CrAl3 in I4/mmm, Mo substituting for Cr, 1 in 8; DFT-PBEsol; substitution energy -0.52 eV
Sr2La2O5 in Cmce; DFT-HSE06; mean atomic volume 15.9 Å³ per atom
YPS in #62, Sb replacing S (SbS) (site 2 of 2), 1-in-16 replacement; DFT-r2SCAN; length of lattice vector a 5.410 Å; unit-cell parameter b 5.366 Å; lattice parameter c 16.80 Å; average distance from the dopant site to its 5 nearest neighbors 2.959 Å; ΔV_atom/V_atom 1.542 %
Mn-Ga-Al compound Mn3Ga2Al2, (100) film, thickness ≈ 8 Å, indices referred to the ordered cell, In substituted for the outermost Al; DFT (LDA); theoretical band gap 0.00 eV
chromium niobium molybdenum nitride Cr2NbMoN4 in #156, (11-20) surface plane, film thickness 7.0 Å; DFT-PBEsol; electronic DOS in a window of about ±0.2 eV centered on the Fermi energy 0.717 states/eV per atom
Mg6Pd2Cu in P-3m1, (11-20) surface, 9.1 Å film; DFT-HSE06 (remark: doubtful: it includes the strain energy of another functional's geometry); surface energy 0.88 J m-2
barium gallium oxide Ba6Ga5O in #167, neutral vacant Ga site (VGa) (4-fold site), 24 atoms/cell; DFT-r2SCAN (remark: doubtful: the average over energy may be far from the value at the Fermi level itself, and can even change the other way); electronic DOS in a window of about ±0.4 eV centered on the Fermi energy 0.560 states/eV per atom
Mo-Co compound MoCo2 in #63; DFT-PBEsol; ΘD (elastic) 530.7 K
HT-TiPtGe in #62, (010) surface plane, film thickness 5.8 Å; PET-MAD-S 1.6 (machine-learned potential); surface energy 2.05 J m-2
Sc2BiSbTe6 in #6, sheet, 1-layer slab; HSEsol; theoretical band gap 1.54 eV
quadruple perovskite CaMn3V4O12, Se replacing O (Se_{O}), 1-in-24 replacement; DFT-HSE06; electronic DOS in a window of about ±0.4 eV centered on the Fermi energy 0.041 states/eV per atom; spin polarization ratio near the Fermi energy 100 %; total magnetization of the cell 38 μ_B; maximum spin magnetic moment on a single atom 4.310 μ_B
Co-Pt-Ni-Au compound Co2Pt3NiAu2 in #2; HSE12; net magnetization 0.74 μB per atom
Ti2Ta in P21/m; DFT-r2SCAN; length of lattice vector a 8.557 Å; unit-cell parameter b 4.472 Å; lattice parameter c 11.59 Å
vanadium telluride V2Te3, sheet; DFT-HSE06; electron work function 4.74 eV
Mg3Cd3Se4Te2 in #156, P replacing Se (PSe) (site 1 of 4), 1-in-16 replacement; DFT-HSE06; theoretical HOMO-LUMO energy gap ΔEHL 0.000 eV
Li2BaGeO4 in #121, (100) surface plane, film thickness 13.4 Å; HISS+SOC (remark: doubtful: it includes the strain energy of another functional's geometry); surface energy 0.85 J m-2
Rb2TiCl4Br2 in #139, (101) surface plane, film thickness 11.7 Å; DFT (LDA); theoretical minimum direct band gap 1.853 eV
zinc-blende magnesium selenide, Rh replacing Mg (RhMg), 6.25% Rh substitution; DFT-r2SCAN; total magnetization of the cell 3 μ_B; maximum spin magnetic moment on a single atom 1.842 μ_B
Y-Ru-Ni compound Y3RuNi2 in #123, (110) surface plane, film thickness 9.4 Å; DFT-PBEsol; electron work function 3.44 eV
Pb4Cd3SeTe6 in #12, Sn replacing Pb (SnPb) (next to 2 Se and 4 Te), 12.5% Sn substitution; DFT-PBEsol; length of lattice vector a 14.47 Å; unit-cell parameter b 4.394 Å; lattice parameter c 13.11 Å; average distance from the dopant site to its 6 nearest neighbors 3.094 Å; ΔV_atom/V_atom -0.587 %
akimotoite (magnesium metasilicate) in #148, Re replacing Si (ReSi), 1-in-8 replacement; DFT-r2SCAN (remark: doubtful); substitution energy 5.57 eV
Ba-Pd compound BaPd5 in #191, Zn replacing Pd (ZnPd) (8-fold site), 1-in-30 replacement; GAM; electronic DOS in a window of about ±0.4 eV centered on the Fermi energy 0.847 states/eV per atom
YMo2Si2C in #123, neutral Y interstitial (Y_{i}), 48 atoms/cell; HSE12s; electronic DOS in a window of about ±0.4 eV centered on the Fermi energy 0.392 states/eV per atom
Mg-Pd-Sn compound Mg2Pd3Sn2 in #160, (11-20) surface plane, film thickness 6.7 Å; DFT-PBEsol; electron work function 4.32 eV